DFT results

Q: What does r²SCAN+SOC give for a (100)-oriented IrPdGe2 surface [Pmn2_1] (7.3 Å slab)?
A: The surface energy per unit area is 1.6 J/m^2.

Q: What does PBEsol give for Li3AgCd2Ge2Se6Te2 [P1]?
A: The average electron effective mass is 0.12 m_0.

Task: estimate the HSE06 result for a (010)-oriented Y5S6 surface [C2/m] (5.8 Å slab) (remark: doubtful: it includes the strain energy of another functional's geometry).
Answer: surface energy per unit area 1.5 J/m^2

Q: What does r²SCAN give for Ca4MoW2SeO16 [P2] (remark: doubtful)?
A: The average electron effective mass is 4.74 m_0.

Task: estimate the HSE06 result for neutral He at an interstitial site in CaBi2SnO6 [R3] (40-atom cell, chemical potentials of the pure elements).
Answer: defect formation enthalpy ΔHf 0.8 eV

Q: What does PBEsol give for a (110)-oriented RhPt4 surface [I4/m] (4.4 Å slab)?
A: The average DOS within approximately ±0.2 eV of the Fermi level is 2.142 states/eV per atom.

Task: estimate the PBEsol result for a (100)-oriented Ba2Au2Sn surface [Immm] (7.1 Å slab).
Answer: work function Φ 2.8 eV

Q: What does HSE06 give for Cr incorporated on the Fe sublattice in FeCo2NiB4 [Pm] (sublattice concentration 1/4)?
A: The average DOS within approximately ±0.4 eV of the Fermi level is 0.141 states/eV per atom.

Q: What does HSE06 give for a (110)-oriented K2LiGaAs2 surface [Cmce] (14.4 Å slab)?
A: The calculated band gap is 1.5 eV.

Task: estimate the r²SCAN result for Au substituting for Pt (site 1 of 4) in Pt2Ag [P3] (1 in 24).
Answer: lattice parameter a 5.599 Å, c-axis lattice parameter 7.000 Å, mean dopant–neighbour distance over the 12 closest atoms 2.822 Å and atomic volume change ΔΩ/Ω0 0.358 %

Task: estimate the r²SCAN+SOC result for a (100)-oriented Ta3W2Mo3 surface [Immm] (8.0 Å slab) (remark: doubtful: it includes the strain energy of another functional's geometry).
Answer: surface energy per unit area 3.7 J/m^2

Task: estimate the PBEsol result for Zn substituting for Ir (site 2 of 3) in Ir3Co4Pt [P4mm] (8.33% Zn).
Answer: average DOS within approximately ±0.4 eV of the Fermi level 1.250 states/eV per atom, spin polarization around the Fermi energy -19.48 %, total magnetic moment per cell 22.75 μ_B and maximum atom-resolved spin moment 1.761 μ_B

Task: estimate the HSE06 result for a (100)-oriented V8Cr surface [I4/mmm] (8.8 Å slab).
Answer: work function Φ 3.7 eV

Task: estimate the HSE06 result for the (101) surface of Sc2PdCu2 [I4/mmm] (9.6 Å film) (remark: doubtful: it includes the strain energy of another functional's geometry).
Answer: surface energy per unit area 1.7 J/m^2

Task: estimate the GAM result for the (110) surface of VW2Ge3Si3 [I4mm] (9.1 Å film).
Answer: average DOS within approximately ±0.2 eV of the Fermi level 0.708 states/eV per atom

Task: estimate the PBEsol result for Ni6AuZn5 [P2/m].
Answer: lowest Γ-point phonon frequency excluding acoustic modes (imaginary reported as negative) 64.64 cm^-1

Task: estimate the TASK result for Zn4SSePoTe [I-4].
Answer: reciprocal of the direction-averaged inverse hole effective mass 0.277 m_0

Task: estimate the r²SCAN result for Co incorporated on the Ni sublattice (6-fold site) in La7Ni16 [Fmm2] (sublattice concentration 1/32).
Answer: substitutional energy 0.8 eV

Task: estimate the r²SCAN result for Br incorporated on the O sublattice in Ge2N2O [Cmc2_1] (12.5% Br doping).
Answer: lattice parameter a 9.585 Å, cell length b 5.815 Å, c-axis lattice parameter 5.161 Å, mean dopant–neighbour distance over the 2 closest atoms 2.463 Å and atomic volume change ΔΩ/Ω0 4.203 %

Task: estimate the HSE12s result for a 2D form of ZrSeHI [R3m] (2 monolayers).
Answer: calculated min. direct gap 1.013 eV

Q: What does r²SCAN give for a (010)-oriented Pd4CuIn surface [C2/m] (7.6 Å slab)?
A: The work function Φ is 4.7 eV.

Q: What does vdW-DF3-opt1 give for neutral H at an interstitial site in Hf5Al11 [P4mm] (supercell of 32 atoms, under hafnium-rich conditions) (remark: doubtful: it includes the strain energy of another functional's geometry)?
A: The defect formation enthalpy ΔHf is 0.1 eV.

Q: What does r²SCAN+D3(BJ)-ATM give for SrMgPd [Pnma]?
A: The calculated band gap is 0.0 eV.

Q: What does PET-OMat-S (machine-learned potential) give for Co2PdNi2 [R-3m]?
A: The Hill shear modulus is 86.72 GPa, the Young's modulus E in the Hill approximation is 226.0 GPa, the stiffness matrix element C11 is 339.2 GPa, the stiffness matrix element C12 is 134.8 GPa, the stiffness matrix element C13 is 105.8 GPa and the stiffness matrix element C33 is 351.9 GPa.